[ωB97M-V/SMD//B3LYP-D4] oxidation of the SiGe model compound GeH(SiH3)2–H at the Ge–H bond with HO2⁻ in aqueous solution, one-step oxidation pathway at c_etchant = 1 M, model with 3 additional explicit H₂O (remark: this method missed its lab check; probably too high, as this functional overestimates saddles with a long O-O bond): electronic energy of the transition state relative to the separated reactants (Ge-O forms, H-O forms, Ge-H breaks, O-O breaks and H transfer) = 85.8 kJ/mol